K4RuN6O12 (space group R-3), V_{K}^{0} defect (site 2 of 2), 46-atom cell, from the pure elements | r²SCAN+D3(BJ) | formation energy E_f: 4.94 eV
Ni6In2C (space group Fm-3m), (111) surface, 13.0 Å film | r2SCAN | D(E) averaged from about 0.2 eV below to about 0.2 eV above EF: 0.570 states/eV per atom
CoPd2Ni5 (space group C2/m) | MVS | net magnetic moment μ: 0.79 μB per atom
ordered ScTe0.5Se0.5 (space group P6_3/mmc), (11-20) surface, 7.8 Å film | r2SCAN | calculated bandgap energy: 0.00 eV